Simulation summary

[rev-vdW-DF2//r²SCAN+rVV10] α-Al2O3(0001) bearing 15.3 bridging OH per nm² (hydroxylated), reaction O-H* + InEt3 → O-InEt2* + C2H6 (first ligand exchange), cell area 1.37 nm² (remark: not checked against measurements): binding energy of the reactant to the surface (negative if bound) = -1.21 eV, net energy change from isolated reactants to isolated products = -1.65 eV, E(adsorbed products before desorption) − E(separated reactants) = -1.92 eV, gaseous product desorption energy = 0.27 eV
[CCSD(T)//ωB97X-D3(BJ)] fragmentation of an isolated MnI(CO)3 molecule into MnI(CO)2⁻ and CO upon electron attachment (remark: not checked against measurements; some of this molecule's thresholds have a large triples correction; a ground state's spin is unsure): thermochemical onset at 0 K = -0.63 eV
[r²SCAN+rVV10//rev-vdW-DF2] SiHI3 on the Mo/Si-terminated (110) surface of tetragonal MoSi2 (remark: the same calculation in rev-vdW-DF2 missed its lab check on binding energies; some starts fell apart, so it may be short-lived): adsorption Gibbs free energy ΔG_ads(T, p) at T = 200 °C and p = 10 Pa, harmonic approximation = -1.61 eV, adsorption Gibbs free energy ΔG_ads(T, p) at T = 300 °C and p = 10 Pa, harmonic approximation = -1.34 eV, adsorption Gibbs free energy ΔG_ads(T, p) at T = 400 °C and p = 10 Pa, harmonic approximation = -1.06 eV
[harmonic transition-state theory on optB88-vdW//rev-vdW-DF2] reaction Ir(CH2CHCHCH2)(Cp)* + O* → Ir(CH2CHCHCH2)* + cyclo[CH(O)CHCHCHCH]* on Ir(211) (remark: the same calculation in rev-vdW-DF2 missed its lab check on barriers; the path may rise further; only an estimate, as no saddle converged): log10 of the reverse rate constant in s⁻¹ at 300 °C, per site at unit coverages = -14.1
[r²SCAN+rVV10//rev-vdW-DF2] transfer of the cyclopentadienyl ring from adsorbed CpAl(N(CH3)2)2 to the Al/Ru-terminated RuAl(110) surface to leave adsorbed Al(N(CH3)2)2 (remark: this method puts whole depositions too far uphill; an adsorbate's ring lies on the surface, and has nearly left its metal; the slab's lower magnetic state isn't used): reaction energy relative to isolated adsorbed species, without coadsorbate interactions = 0.11 eV
[HSE06//r²SCAN+rVV10] initially bare GaN(10-10), after adsorbing 6.1 Cl per nm², reaction 1/2 Cl2(g) → Cl(surface), 0.99 nm² cell (remark: not checked against measurements; a rebuilt layer, which a real surface needn't reach): average reaction energy from zero to this coverage = -1.37 eV, average reaction energy from 4.1 per nm² to this coverage = -1.41 eV
[optB88-vdW on rev-vdW-DF2 geometries] Si(111), with one OH on each top Si atom, ordered monolayer of the aminosilane C10H17NSi (O-H* + R-SiMe2(NMe2) → O-SiMe2R* + HNMe2, R = phenyl) (remark: not checked against measurements; a small difference, which magnifies errors; at one density or more, includes a rearrangement of the surface): reaction energy per additional molecule as coverage goes from 2.61 to 3.13 nm⁻² (negative if favourable) = 0.5 eV
[PBEsol ΔSCF on r²SCAN+rVV10 geometries] fluorinated ZnO(10-10) surface of wurtzite, 11.9 F per nm², surface Zn atom (bonded to F, and to C of the adsorbate; 0.4 Å above the adsorbate-free surface's top heavy atom) beside reacted GaMe3 (split into C2H6Ga (on F and O) and CH3 (on Zn)), adsorbate coverage of 0.75 per nm² (remark: its lab check passed, but had no case like this; the surface is metastable, as it has a lower form; its calibration, in a metal, may not carry over; other products may be lower): Zn 2p3/2 core ionization energy (relative to the vacuum level of the surface with no adsorbate, calibrated using one experimental peak) = 1029.04 eV
[PBEsol on HSE06 geometries] cubic Y2O3 (Ia-3, cubic), Al_Y–H_i pair, charge +2, spin 1/2, on the Y site with 6 O at a mean 2.28 Å, about C1 symmetry, nucleus: O with 4 Y at 2.23 to 2.38 Å, 2.75 Å from the atom with the most spin (remark: the sign means little, as η is near 1): ¹⁷O quadrupole coupling constant = -2.01 MHz
[r²SCAN+rVV10] aminated (001) surface of monoclinic HfO2 with 3.8 bridging NH2 and 3.8 bridging OH groups per nm², O atom (in C6O6W; bonded to C; 4.7 Å above the adsorbate-free surface's top heavy atom) of reacted W(CO)6 (turned into C6H2NO6W (with NH2 from the slab, on Hf)), adsorbate coverage of 0.95 per nm² (remark: the surface is metastable, as it has a lower form; other products may be lower): O-C bond distance = 1.15 angstrom
[PBEsol] α-cristobalite SiO2(101) with 4.9 single silanols per nm², band of the symmetric N-C stretch of CH3 bonded to N (3 modes per cell) at the reacting site after the step O-H* + HfCp(NMe2)3 → O-Hf(NMe2)3* + CpH, 1.6 nm² cell (remark: not checked against measurements; the product may have lower forms; rough, from few k-points): total in-plane IR intensity per cell (both components added) = 430 km/mol
[HSE06] diamond-cubic Ge (Fd-3m), S on Ge's site next to Si on Ge's site, at the measured lattice, charge +1, spin 1/2, about Cs symmetry, nucleus: Ge with 4 Ge at 2.44 to 2.45 Å, 3.92 Å from the atom with the most spin, mean of 2 alike (remark: the isotropic part lacks core polarization): ⁷³Ge A-tensor principal component with the smallest absolute value = -15.8 MHz, ⁷³Ge hyperfine principal value A2 (ordered by magnitude) = -16.4 MHz, largest-magnitude principal value of the ⁷³Ge hyperfine tensor = -20.4 MHz
[PBEsol on rescaled r²SCAN geometries] Al (Fm-3m, cubic), bound vacancy–phosphorus pair (remark: not checked against measurements): log₁₀(N_vac/N_host) for a trapped P fraction of 0.5 at T = 100 °C = -34.8, log₁₀(N_vac/N_host) for a trapped P fraction of 0.5 at T = 400 °C = -19.7, log₁₀(N_vac/N_host) for a trapped P fraction of 0.5 at T = 800 °C = -12.7
[r2SCAN] In-Zn-O in the amorphous phase (In:Zn at. ratio 1:1), O atom (bonded to 2 In and 1 Zn; to 2 In and 2 Zn without the defect; 1.78 Å from the defect) at an O vacancy (charge +2; the missing O was bonded to 1 In and 2 Zn; nearest metals Zn at 2.0 Å, In at 2.1 Å, Zn at 2.4 Å, Zn at 3.4 Å and Zn at 3.4 Å) (remark: such values missed their lab check; a learned potential made the glass; includes a lasting rearrangement of the glass): oxygen-17 quadrupolar coupling C_Q = 4.12 MHz, electric field gradient asymmetry parameter = 0.24
[optB88-vdW//rev-vdW-DF2] the reaction H2O* → OH* + H* on Rh(211) precovered with 1.7 acac per nm², 1.78 nm² cell, acac: acetylacetonate (remark: the same calculation in rev-vdW-DF2 missed its lab check on clean surfaces' barriers; the clean surface's cell may differ in width): difference in gas-referenced transition-state energy between the covered and clean surfaces (covered − clean) = -0.03 eV
[rev-vdW-DF2] amorphous InGaZnO4 surface with 6.9 OH groups per nm², band of the Ga-O stretch of O bonded to Ga and Si (one mode per cell) at the reacting site after the step O-SiH2(NHtBu)* + H2O → O-SiH2(OH)* + tBuNH2 (earlier: SiH2(NHtBu)2 binds at O-H and loses NHtBu as tBuNH2), 1.2 nm² surface cell (remark: such values missed their lab check in r2SCAN+rVV10; one small patch, and a learned potential made the glass; the product may have lower forms): ν̃_harm = 520 cm^-1